Computed values

PET-OMat-S+D3(BJ) (machine-learned potential) predicts that a two-dimensional crystal of 3R-molybdenum diselenide (N = 3 layers) has a cleavage energy of 0.6 J/m2.